{"compound": "CH3(ads) on Ni(111)", "method": "rev-vdW-DF2", "remark": "this method missed its lab check on binding energies", "adsorption free energy in the harmonic approximation at 200 °C and 10 Pa [eV]": -0.96, "adsorption free energy in the harmonic approximation at 300 °C and 10 Pa [eV]": -0.72, "adsorption free energy in the harmonic approximation at 400 °C and 10 Pa [eV]": -0.48}
{"compound": "SiCl2 adsorbed on Si-terminated ZrSi2(021) (axes c < a < b)", "method": "optB88-vdW//rev-vdW-DF2", "remark": "the same calculation in rev-vdW-DF2 missed its lab check on binding energies", "adsorption free energy in the harmonic approximation at 200 °C and 10 Pa [eV]": -0.97, "adsorption free energy in the harmonic approximation at 300 °C and 10 Pa [eV]": -0.71, "adsorption free energy in the harmonic approximation at 400 °C and 10 Pa [eV]": -0.46}
{"compound": "CH3N(CH3)CH2C(CH3)O adsorbed on the Si-terminated NiSi2(111) surface", "method": "optB88-vdW//rev-vdW-DF2", "remark": "the same calculation in rev-vdW-DF2 missed its lab check on binding energies", "adsorption free energy in the harmonic approximation at 200 °C and 10 Pa [eV]": -0.34, "adsorption free energy in the harmonic approximation at 300 °C and 10 Pa [eV]": -0.01, "adsorption free energy in the harmonic approximation at 400 °C and 10 Pa [eV]": 0.32}
{"compound": "AlF3 adsorbed on the Al-terminated Al3Ti(110) surface", "method": "optB88-vdW//rev-vdW-DF2", "remark": "the same calculation in rev-vdW-DF2 missed its lab check on binding energies", "adsorption free energy in the harmonic approximation at 200 °C and 10 Pa [eV]": -0.90, "adsorption free energy in the harmonic approximation at 300 °C and 10 Pa [eV]": -0.65, "adsorption free energy in the harmonic approximation at 400 °C and 10 Pa [eV]": -0.40}
{"compound": "adsorbed SiHBr3 on the Si termination of C49-TiSi2(021) (indexed with a < c < b)", "method": "optB88-vdW//rev-vdW-DF2", "remark": "the same calculation in rev-vdW-DF2 missed its lab check on binding energies", "adsorption free energy in the harmonic approximation at 200 °C and 10 Pa [eV]": 0.75, "adsorption free energy in the harmonic approximation at 300 °C and 10 Pa [eV]": 1.00, "adsorption free energy in the harmonic approximation at 400 °C and 10 Pa [eV]": 1.25}
{"compound": "SiBrCl3 adsorbed on Si-terminated Mo3Si(110)", "method": "optB88-vdW//rev-vdW-DF2", "remark": "the same calculation in rev-vdW-DF2 missed its lab check on binding energies; an adsorbed state has a lower form, perhaps behind a barrier", "adsorption free energy in the harmonic approximation at 200 °C and 10 Pa [eV]": 0.66, "adsorption free energy in the harmonic approximation at 300 °C and 10 Pa [eV]": 0.91, "adsorption free energy in the harmonic approximation at 400 °C and 10 Pa [eV]": 1.15}
{"compound": "Al(CH3)2Br(ads) on Mo(111)", "method": "rev-vdW-DF2", "remark": "this method missed its lab check on binding energies", "adsorption free energy in the harmonic approximation at 200 °C and 10 Pa [eV]": -1.94, "adsorption free energy in the harmonic approximation at 300 °C and 10 Pa [eV]": -1.64, "adsorption free energy in the harmonic approximation at 400 °C and 10 Pa [eV]": -1.35}
{"compound": "HI adsorbed on Si-terminated tetragonal WSi2(112)", "method": "optB88-vdW//rev-vdW-DF2", "remark": "the same calculation in rev-vdW-DF2 missed its lab check on binding energies; some starts fell apart, so it may be short-lived", "adsorption free energy in the harmonic approximation at 200 °C and 10 Pa [eV]": 0.69, "adsorption free energy in the harmonic approximation at 300 °C and 10 Pa [eV]": 0.90, "adsorption free energy in the harmonic approximation at 400 °C and 10 Pa [eV]": 1.11}
{"compound": "Al(N(CH3)2)3 on Al-terminated Al3Ta(110)", "method": "RPBE//rev-vdW-DF2", "remark": "the same calculation in rev-vdW-DF2 missed its lab check on binding energies", "adsorption free energy in the harmonic approximation at 200 °C and 10 Pa [eV]": 0.42, "adsorption free energy in the harmonic approximation at 300 °C and 10 Pa [eV]": 0.74, "adsorption free energy in the harmonic approximation at 400 °C and 10 Pa [eV]": 1.05}
{"compound": "SiClF3 adspecies on the Si termination of tetragonal MoSi2(112)", "method": "r2SCAN+rVV10//rev-vdW-DF2", "remark": "the same calculation in rev-vdW-DF2 missed its lab check on binding energies", "adsorption free energy in the harmonic approximation at 200 °C and 10 Pa [eV]": 0.85, "adsorption free energy in the harmonic approximation at 300 °C and 10 Pa [eV]": 1.07, "adsorption free energy in the harmonic approximation at 400 °C and 10 Pa [eV]": 1.30}
{"compound": "SiCl2F2 adsorbed on CoSi(100) exposing both Co and Si atoms", "method": "rev-vdW-DF2", "remark": "this method missed its lab check on binding energies; an adsorbed state has a lower form, perhaps behind a barrier", "adsorption free energy in the harmonic approximation at 200 °C and 10 Pa [eV]": 0.73, "adsorption free energy in the harmonic approximation at 300 °C and 10 Pa [eV]": 0.97, "adsorption free energy in the harmonic approximation at 400 °C and 10 Pa [eV]": 1.21}
{"compound": "Co(Me-amd)2 adsorbed on Co(0001)", "system": "Me-amd: N,N'-dimethylacetamidinate", "method": "r2SCAN+rVV10//rev-vdW-DF2", "remark": "the same calculation in rev-vdW-DF2 missed its lab check on binding energies; its magnetic state may differ from rev-vdW-DF2's; may be bound too weakly, as this method favours another spin", "adsorption free energy in the harmonic approximation at 200 °C and 10 Pa [eV]": -1.51, "adsorption free energy in the harmonic approximation at 300 °C and 10 Pa [eV]": -1.08, "adsorption free energy in the harmonic approximation at 400 °C and 10 Pa [eV]": -0.66}
{"compound": "CH3C(CH2)CH3(ads) on Cu(111)", "method": "optB88-vdW//rev-vdW-DF2", "remark": "the same calculation in rev-vdW-DF2 missed its lab check on binding energies", "adsorption free energy in the harmonic approximation at 200 °C and 10 Pa [eV]": 0.56, "adsorption free energy in the harmonic approximation at 300 °C and 10 Pa [eV]": 0.79, "adsorption free energy in the harmonic approximation at 400 °C and 10 Pa [eV]": 1.02}
{"compound": "Al(CH3CH(CH2)CH3)2(Me-amd) on Al/Co-terminated CoAl(110)", "system": "Me-amd: N,N'-dimethylacetamidinate", "method": "rev-vdW-DF2", "remark": "this method missed its lab check on binding energies; the program warned about an electronic state", "adsorption free energy in the harmonic approximation at 200 °C and 10 Pa [eV]": -0.43, "adsorption free energy in the harmonic approximation at 300 °C and 10 Pa [eV]": -0.07, "adsorption free energy in the harmonic approximation at 400 °C and 10 Pa [eV]": 0.29}
{"compound": "RuF4(ads) on Ru(0001)", "method": "optB88-vdW//rev-vdW-DF2", "remark": "the same calculation in rev-vdW-DF2 missed its lab check on binding energies; some starts fell apart, so it may be short-lived", "adsorption free energy in the harmonic approximation at 200 °C and 10 Pa [eV]": -2.76, "adsorption free energy in the harmonic approximation at 300 °C and 10 Pa [eV]": -2.47, "adsorption free energy in the harmonic approximation at 400 °C and 10 Pa [eV]": -2.19}
{"compound": "HCN adsorbed on Al/Rh-terminated RhAl(110)", "method": "r2SCAN+rVV10//rev-vdW-DF2", "remark": "the same calculation in rev-vdW-DF2 missed its lab check on binding energies", "adsorption free energy in the harmonic approximation at 200 °C and 10 Pa [eV]": -0.35, "adsorption free energy in the harmonic approximation at 300 °C and 10 Pa [eV]": -0.10, "adsorption free energy in the harmonic approximation at 400 °C and 10 Pa [eV]": 0.15}
{"compound": "PH3 adsorbed on Ir(111)", "method": "optB88-vdW//rev-vdW-DF2", "remark": "the same calculation in rev-vdW-DF2 missed its lab check on binding energies; some starts fell apart, so it may be short-lived", "adsorption free energy in the harmonic approximation at 200 °C and 10 Pa [eV]": -0.70, "adsorption free energy in the harmonic approximation at 300 °C and 10 Pa [eV]": -0.47, "adsorption free energy in the harmonic approximation at 400 °C and 10 Pa [eV]": -0.25}
{"compound": "H2 adsorbed on Al3Sc(111) exposing both Al and Sc atoms", "method": "rev-vdW-DF2", "remark": "this method missed its lab check on binding energies", "adsorption free energy in the harmonic approximation at 200 °C and 10 Pa [eV]": 0.66, "adsorption free energy in the harmonic approximation at 300 °C and 10 Pa [eV]": 0.84, "adsorption free energy in the harmonic approximation at 400 °C and 10 Pa [eV]": 1.02}
{"compound": "AlH(N(CH3)2)2 surface species on (110)-oriented, Al/Ni-terminated NiAl", "method": "rev-vdW-DF2", "remark": "this method missed its lab check on binding energies", "adsorption free energy in the harmonic approximation at 200 °C and 10 Pa [eV]": -1.12, "adsorption free energy in the harmonic approximation at 300 °C and 10 Pa [eV]": -0.81, "adsorption free energy in the harmonic approximation at 400 °C and 10 Pa [eV]": -0.50}
{"compound": "I2 adsorbed on the Si-terminated TaSi2(10-12) surface", "method": "RPBE//rev-vdW-DF2", "remark": "the same calculation in rev-vdW-DF2 missed its lab check on binding energies", "adsorption free energy in the harmonic approximation at 200 °C and 10 Pa [eV]": 0.85, "adsorption free energy in the harmonic approximation at 300 °C and 10 Pa [eV]": 1.08, "adsorption free energy in the harmonic approximation at 400 °C and 10 Pa [eV]": 1.31}
{"compound": "Ni(acac)2 adsorbed on Ni/Si-terminated NiSi(111)", "system": "acac: acetylacetonate", "method": "optB88-vdW//rev-vdW-DF2", "remark": "the same calculation in rev-vdW-DF2 missed its lab check on binding energies; an adsorbed state has a lower form, perhaps behind a barrier", "adsorption free energy in the harmonic approximation at 200 °C and 10 Pa [eV]": -1.09, "adsorption free energy in the harmonic approximation at 300 °C and 10 Pa [eV]": -0.77, "adsorption free energy in the harmonic approximation at 400 °C and 10 Pa [eV]": -0.45}
{"compound": "CH3NCCH2/RhSi(011) (MnP-type, Si-terminated, axes b < a < c)", "method": "rev-vdW-DF2", "remark": "this method missed its lab check on binding energies", "adsorption free energy in the harmonic approximation at 200 °C and 10 Pa [eV]": -0.78, "adsorption free energy in the harmonic approximation at 300 °C and 10 Pa [eV]": -0.49, "adsorption free energy in the harmonic approximation at 400 °C and 10 Pa [eV]": -0.19}
{"compound": "CH3Cl adsorbed on Si-terminated NbSi2(10-12)", "method": "rev-vdW-DF2", "remark": "this method missed its lab check on binding energies", "adsorption free energy in the harmonic approximation at 200 °C and 10 Pa [eV]": 0.70, "adsorption free energy in the harmonic approximation at 300 °C and 10 Pa [eV]": 0.92, "adsorption free energy in the harmonic approximation at 400 °C and 10 Pa [eV]": 1.13}
{"compound": "AlF/γ-TiAl(110) (Al-terminated)", "method": "rev-vdW-DF2", "remark": "this method missed its lab check on binding energies", "adsorption free energy in the harmonic approximation at 200 °C and 10 Pa [eV]": -0.96, "adsorption free energy in the harmonic approximation at 300 °C and 10 Pa [eV]": -0.73, "adsorption free energy in the harmonic approximation at 400 °C and 10 Pa [eV]": -0.51}
{"compound": "CH3F(ads) on W(110)", "method": "rev-vdW-DF2", "remark": "this method missed its lab check on binding energies", "adsorption free energy in the harmonic approximation at 200 °C and 10 Pa [eV]": 0.72, "adsorption free energy in the harmonic approximation at 300 °C and 10 Pa [eV]": 0.93, "adsorption free energy in the harmonic approximation at 400 °C and 10 Pa [eV]": 1.13}
{"compound": "RhCl3(ads) on Rh(111)", "method": "RPBE//rev-vdW-DF2", "remark": "the same calculation in rev-vdW-DF2 missed its lab check on binding energies; some starts fell apart, so it may be short-lived", "adsorption free energy in the harmonic approximation at 200 °C and 10 Pa [eV]": -1.72, "adsorption free energy in the harmonic approximation at 300 °C and 10 Pa [eV]": -1.44, "adsorption free energy in the harmonic approximation at 400 °C and 10 Pa [eV]": -1.17}
{"compound": "SiFI3 adsorbed on Ni-terminated δ-Ni2Si(100) (axes b < a < c)", "method": "r2SCAN+rVV10//rev-vdW-DF2", "remark": "the same calculation in rev-vdW-DF2 missed its lab check on binding energies", "adsorption free energy in the harmonic approximation at 200 °C and 10 Pa [eV]": -0.59, "adsorption free energy in the harmonic approximation at 300 °C and 10 Pa [eV]": -0.32, "adsorption free energy in the harmonic approximation at 400 °C and 10 Pa [eV]": -0.05}
{"compound": "SiO adsorbed on IrAl(110) exposing both Al and Ir atoms", "method": "optB88-vdW//rev-vdW-DF2", "remark": "the same calculation in rev-vdW-DF2 missed its lab check on binding energies; a pose that displaces a surface atom is lower", "adsorption free energy in the harmonic approximation at 200 °C and 10 Pa [eV]": -1.48, "adsorption free energy in the harmonic approximation at 300 °C and 10 Pa [eV]": -1.24, "adsorption free energy in the harmonic approximation at 400 °C and 10 Pa [eV]": -1.01}
{"compound": "O2 on CsCl-structured RuSi(110), mixed Ru/Si termination", "method": "RPBE//rev-vdW-DF2", "remark": "the same calculation in rev-vdW-DF2 missed its lab check on binding energies", "adsorption free energy in the harmonic approximation at 200 °C and 10 Pa [eV]": 0.44, "adsorption free energy in the harmonic approximation at 300 °C and 10 Pa [eV]": 0.69, "adsorption free energy in the harmonic approximation at 400 °C and 10 Pa [eV]": 0.93}